DFT results

Within r²SCAN+rVV10, the reaction Si-H + H2S → Si-SH + H2 of one molecule with one Si-H bond in hydrogenated amorphous silicon nitride (SiN:H) with 20% H (modelled as Si44N62H26) (at one 1.47 Å bond picked as typical, with the attacked Si bonded to 1 H and 3 N, and the leaving H to 1 Si, with the molecule beside it, before it reacts) (remark: the glass is a bond-switching model) is found to have a distance of the departing hydrogen atom from the attacked silicon atom of 1.45 Å, a Si(attacked)–S(molecule) distance of 3.52 Å, a separation of the migrating hydrogen from the molecule-derived sulfur of 1.35 Å and a H–H distance between the leaving and transferred atoms of 2.63 Å.